Computed values

With HSE, we obtain for a Re dopant on an Al site (Re_Al) in GaAl7N8 (space group Cm) (chemically ordered alloy, 4b site, 4 N neighbors, mean bond length 1.89 Å) a nearest-neighbour Re–N distance, charge state -2 of 1.77 Å and a Re off-site displacement, q = -2 of 0.63 Å.

With r²SCAN+rVV10, we obtain for TaCl5 on an initially clean (10-10) surface of GaN (associative (non-dissociative) adsorption at 1.01 nm⁻²) (remark: partly dissociated, with a bond stretched by over 18%) a shortest adsorbate–surface Cl–Ga distance of 2.25 Å, a shortest adsorbate–surface Ta–N distance of 2.05 Å and a largest change in Ta-Cl bond length on adsorption of 0.425 Å.